{"compound": "ZrSe4", "space_group": "P4/mcc", "method": "r2SCAN+rVV10", "calculated band gap Eg [eV]": 0.0}
{"compound": "L12 Ni3Mn", "space_group": "Pm-3m", "method": "r²SCAN", "calculated band gap Eg [eV]": 0.0, "experimental value": "band gap 0 eV (ordered fcc, metallic, no gap)"}
{"compound": "ZnO", "space_group": "P6_3/mmc", "method": "r²SCAN", "calculated band gap Eg [eV]": 1.3, "experimental value": "ZnO (phase not stated): band gap 3.37 eV (bulk literature value)"}
{"compound": "Sn2In2BaSb2", "space_group": "R-3m", "method": "r2SCAN+rVV10", "remark": "without spin-orbit coupling", "calculated band gap Eg [eV]": 0.0}
{"compound": "Pb2ScOsO6", "space_group": "R3", "method": "HSE06", "calculated band gap Eg [eV]": 2.4}
{"compound": "AlDy2FrO5", "space_group": "P-6m2", "method": "r²SCAN", "remark": "4f levels left out", "calculated band gap Eg [eV]": 2.7}
{"compound": "Au4MgCs2", "space_group": "Pnma", "method": "HSE06", "calculated band gap Eg [eV]": 0.0}
{"compound": "MgInSiN3", "space_group": "Pna21", "method": "r²SCAN", "calculated band gap Eg [eV]": 2.4}